{"formula": "CO on clean Pt(111)", "case": "not dissociated, surface concentration 0.94E14 cm-2", "xc": "r2SCAN+rVV10", "Bader net charge on the adsorbed molecule or its fragments [e]": -0.20, "ΔΦ [eV]": 0.25}